Computed values

| formula | space group | theory | crystal density [g cm⁻³] | ΔE vs. competing phases [meV/atom] | cohesive energy [eV per atom] | measured |
|---|---|---|---|---|---|---|
| Bi2GeTe4 | R-3m | r²SCAN+rVV10 | 7.31 | 22 | 2.93 | density = 7.54 g/cm³ (hexagonal) |